HSE06, as a correction to r2SCAN+rVV10 gives the (0001) surface of CsLuTe2 [P63/mmc] (remark: about 3.3 eV more on a face of like energy) an ionisation energy by HSE06 of 1.65 eV and an electron affinity by HSE06 at the most stable face of -0.32 eV.
HSE06, as a correction to r2SCAN+rVV10 gives the InBiF8(001) surface [P-1, no. 2] an ionisation energy by HSE06 of 12.11 eV and an electron affinity by HSE06 at the most stable face of 7.66 eV.
HSE06, with the vacuum from r2SCAN+rVV10 gives the MoNbLiO6(001) surface [P-42_1m, no. 113] an ionisation energy by HSE06 of 7.23 eV and an electron affinity by HSE06 at the most stable face of 3.75 eV.
HSE06, as a correction to r2SCAN gives the (11-20) surface plane of yttrium monoaluminate (YAlO3) [R-3c, no. 167] (against: GaAs) (remark: about 0.8 eV less on a face of like energy) an ionisation energy by HSE06 of 7.70 eV and an electron affinity by HSE06 of 0.94 eV.
HSE06, as a correction to r2SCAN+rVV10 gives the Li2SiTeSe2(100) surface [Cmc2_1, no. 36] (atoms: as cut, against: water) an ionisation energy by HSE06 of 5.17 eV and an electron affinity by HSE06 of 2.34 eV.
HSE06, as a correction to r2SCAN+rVV10 predicts that the Al2MgTe4(100) surface [I-4, no. 82] (against: water) (remark: about 0.4 eV less on a face of like energy) has an ionisation energy by HSE06 of 6.69 eV and an electron affinity by HSE06 of 3.75 eV.
HSE06, as a correction to r2SCAN+rVV10 predicts that the Ni5BaCs8Te10(110) surface [Cm, no. 8] (remark: from the mean of two faces 0.4 eV apart) has an ionisation energy by HSE06 of 3.29 eV and an electron affinity by HSE06 at the most stable face of 1.73 eV.
HSE06, as a correction to r2SCAN+rVV10 predicts that the (010) surface of BaGeN2 [Cmce] has an ionisation energy by HSE06 of 2.47 eV and an electron affinity by HSE06 at the most stable face of -1.00 eV.